In the lab, In0.5Al0.5N (alloy, wurtzite, P63mc) shows an optical gap of 2.56 eV (film, sputtered on sapphire, degenerate n-type 10^20-10^21 cm-3, Burstein-Moss shifted).
Task: estimate the HSE06 hybrid DFT result for orthorhombic ordered In0.5Al0.5N (#33).
Answer: theoretical lowest direct bandgap 2.81 eV